Q: What does r2SCAN+D3(BJ)-ATM+SOC give for a neutral Li interstitial in Hf3TiSSe7 (P3m1) (36-atom cell, from the pure elements) (remark: doubtful: it includes the strain energy of another functional's geometry)?
A: The formation enthalpy is -1.63 eV.

Task: estimate the r2SCAN+D3(BJ) result for a neutral Ta-on-Hf antisite (site 2 of 2) in Hf3TaSe8 (P-3m1) (36-atom cell, from the pure elements).
Answer: formation enthalpy 2.22 eV

Task: estimate the MACE-MPA-0 (machine-learned potential) result for neutral antisite S on the Cu sublattice (S_Cu) in MgCuSnS₄ (Imma) (28-atom host supercell, chemical potentials taken from the elemental phases) (remark: doubtful: the cell, or its vacuum, may be too small for this result).
Answer: formation enthalpy 1.36 eV

Task: estimate the r²SCAN result for a substitutional Ru impurity at the Nb site (Ru_Nb) in L12 NbIr₃ (sublattice concentration 1/8).
Answer: mean density of states in a window of roughly ±0.4 eV centred on EF 0.537 states/eV per atom

Task: estimate the HSE result for neutral antisite Se on the C sublattice (Se_C) in La₄CSe₃ (P2/c) (supercell of 32 atoms).
Answer: mean density of states in a window of roughly ±0.4 eV centred on EF 0.339 states/eV per atom

Q: What does r²SCAN give for a neutral Ni vacancy (V_Ni) (next to 4 Co, 2 Cu and 6 Ni) in Co₅Ni₃Cu₂ (Pm) (supercell of 40 atoms) (remark: doubtful)?
A: The total magnetic moment per cell is 45.03 μB.

Q: What does GGA-PBEsol give for a (110)-oriented surface of Ba₂LaRhO₆ (Fm3̄m) (6.0 Å thick film)?
A: The surface energy γ is 0.97 J m-2.

Q: What does HSE give for a (100)-oriented surface of strontium selenite (SrSeO₃) (Pnma) (18.7 Å thick film)?
A: The EA is 1.20 eV.

Task: estimate the HISS result for a (100)-oriented surface of ordered In₀.₅Al₀.₅Se (P1̄) (14.8 Å thick film).
Answer: computed minimum direct band gap 1.951 eV

Q: What does LDA give for the (010) surface of Ga2AlB2As5 (Cm) (7.4 Å film)?
A: The EA is 4.52 eV.

Q: What does TM give for the (010) surface of ScInAlN3 (C2/c) (9.3 Å film)?
A: The work function Φ is 4.85 eV.

Task: estimate the GGA-PBEsol result for a neutral Si vacancy (site 4 of 10) in GeSi13C2 (Cm) (32-atom cell) (remark: doubtful: a label or description may not fit the structure that was computed).
Answer: mean density of states in a window of roughly ±0.4 eV centred on EF 0.170 states/eV per atom

Task: estimate the BEEF-vdW result for Sr₂Ag₂TeSBr₂ (Imma) (remark: doubtful: it includes the strain energy of another functional's geometry).
Answer: alloy formation enthalpy from the P4/nmm parent compounds SrAgTeBr and SrAgSBr 14.48 meV atom⁻¹

Q: What does HSE give for a (100)-oriented surface of Sc₅SbSe₅ (C2/m) (11.5 Å thick film)?
A: The computed E_gap is 0.00 eV.

Q: What does HSE12 give for CoAgSb2 (P-3m1) (remark: doubtful: the run may have ended in a false, metastable or unconverged electronic or spin state)?
A: The mean density of states in a window of roughly ±0.4 eV centred on EF is 0.311 states/eV per atom.

Task: estimate the GGA-PBEsol result for a substitutional Zr impurity at the Ca site (Zr_Ca) in CaCo₄P₂ (P4₂/mnm) (sublattice concentration 1/4).
Answer: energy of substitution -1.11 eV

Q: What does r²SCAN give for Ru substituting for Zr (8-fold site) in Mn5Si3-type Zr5Si3 (P63/mcm) (5% Ru)?
A: The a-axis lattice constant is 7.946 Å, the c-axis length is 5.526 Å, the average bond length at the dopant site (8 nearest neighbors) is 2.714 Å and the relative variation of the volume per atom is -2.063 %.

Task: estimate the GGA-PBEsol result for a (001)-oriented surface of Sc₂O (I4₁/amd) (12.0 Å thick film).
Answer: mean density of states in a window of roughly ±0.2 eV centred on EF 0.832 states/eV per atom

Task: estimate the r²SCAN result for Sc₃Te₄ (Cmmm).
Answer: a-axis lattice constant 8.370 Å, length of lattice vector b 11.56 Å and c-axis length 4.131 Å

Q: What does GGA-PBEsol give for a (110)-oriented surface of Ba₅Mg (P4/mmm) (12.3 Å thick film)?
A: The surface energy γ is 0.38 J m-2.

Task: estimate the GGA-PBEsol result for Ta8B3P (P422).
Answer: ΔHf -0.62 eV atom⁻¹

Q: What does AM05 give for a neutral Ru interstitial (Ruᵢ) in SrRuCoO₆ (P312) (27-atom host supercell, chemical potentials taken from the elemental phases) (remark: doubtful: it includes the strain energy of another functional's geometry)?
A: The formation enthalpy is -0.96 eV.

Q: What does GGA-PBEsol give for Sb substituting for Si in Fe2Si (P-3m1) (1 in 12)?
A: The mean density of states in a window of roughly ±0.4 eV centred on EF is 0.696 states/eV per atom, the spin polarization near EF is 20.44 %, the total magnetic moment per cell is 25.12 μB and the maximum local spin moment is 2.591 μB.

Task: estimate the r²SCAN result for a (010)-oriented surface of scandium(III) telluride (Sc₂Te₃) (C2/m) (12.2 Å thick film).
Answer: EA 4.26 eV